bare α-Al2O3(0001), surface Al atom (bonded to 3 O, and to Cl of the adsorbate; 0.2 Å above the adsorbate-free surface's top heavy atom; one of 2 alike) beside intact adsorbed SiH2Cl2, coverage 0.73 per nm² by r2SCAN+rVV10 (remark: at best metastable, as a reacted form is lower) → bond distance R(Al–O) 1.70 Å, length of the Al-Cl bond to the adsorbed species 2.57 Å